[r2SCAN] Ag15Pt (P-6m2), neutral silver interstitial (Ag_i), 32-atom cell: DOS near EF (about ±0.4 eV) = 0.267 states/eV per atom
[r2SCAN+rVV10] Ga3Ni2Ru (P4/mmm), (101) face, 8.4 Å film: DOS near EF (about ±0.2 eV) = 0.506 states/eV per atom
[SevenNet-l3i5 (machine-learned potential)] YNiZn11 (P-1), neutral Ni-on-Zn antisite (next to 10 Zn), 26-atom cell, from the pure elements: E_f = -0.7 eV
[PBEsol] Ni10Au2In3Co (Pmmm): volume = 13 Å³/atom
[PBEsol] Sn2HfSc3C2 (P3m1), (11-20) face, 6.7 Å film: work function φ = 3.0 eV
[PBEsol+D3(BJ)+SOC] NaBaAgSnSe4 (I-4), (100) surface, 3.7 Å film: surface formation energy = 0.5 J/m²
[optB88-vdW] Cr5Ir (P4/mmm), (110) surface, 6.0 Å film (remark: doubtful): net spin moment = 0.3 μ_B/atom
[PBEsol] CuAu8 (I4/mmm), (001) face, 7.9 Å film: DOS near EF (about ±0.2 eV) = 0.327 states/eV per atom
[r2SCAN] Ta6FeIr (Pm-3): bulk modulus B0 = 244 GPa
[r2SCAN] ordered HfS0.5Se1.5 (P2/m), isolated sheet, 2 layers: hole effective mass mh* harmonically averaged over directions = 0.204 m0
[AM05] CuMg2Ca2, (11-20)-oriented film, about 8 Å thick (on the ordered crystal's own axes): computed bandgap = 0.0 eV
[r2SCAN] PdAu2Zn2 (R-3m), (10-11) surface, 10.8 Å film: DOS near EF (about ±0.2 eV) = 0.196 states/eV per atom
[LDA] epsilon-InSe, Re substituting for Se (site 1 of 2), 1 in 16: total spin moment per cell = 2.985 μ_B, highest spin magnetic moment among all atomic sites = 2.299 μ_B
[r2SCAN+rVV10+SOC] Ni2La2GeSi (P4mm), zinc at the silicon position (Zn_Si), 1 in 4: substitution energy E_sub = 1.1 eV
[PBEsol] GaNiTi (P-62m), (10-10) face, 11.6 Å film: DOS near EF (about ±0.2 eV) = 0.881 states/eV per atom
[HSE06] ZnCo2Hf2 (Immm), (100) face, 8.0 Å film: DOS near EF (about ±0.2 eV) = 0.504 states/eV per atom
[HSE06] Ga3ZnY4 (Imm2), (100) face, 6.0 Å film: DOS near EF (about ±0.2 eV) = 0.728 states/eV per atom
[PBEsol] SnAuLa (P63mc), (11-20) face, 7.1 Å film: mean NN distance = 2.924 Å, vertical distance between the film's topmost and bottommost nuclei = 5.153 Å, shortest interatomic distance = 2.771 Å
[PET-OMat-S (machine-learned potential)] InBa (Cmcm): volume = 38 Å³/atom
[HSE06] AlAgY (P3m1), copper at the silver position (Cu_Ag), 1 in 18: DOS near EF (about ±0.4 eV) = 0.394 states/eV per atom
[HSE03] Au3Sc (Pmmn), (100) face, 4.8 Å film: DOS near EF (about ±0.2 eV) = 0.338 states/eV per atom
[HSE12s] Ga2SSe2 (Cm), (010) face, 5.6 Å film: ionization potential = 6.6 eV
[SCAN+rVV10] In4Se3S (Pm), sheet, 1 layer (remark: doubtful): EA = 4.3 eV
[HSE06] stannite SnCdCu2Se4 (I-42m), chromium at the tin position (Cr_Sn), 1 in 4 (remark: doubtful: it includes the strain energy of another functional's geometry): substitution energy E_sub = 0.6 eV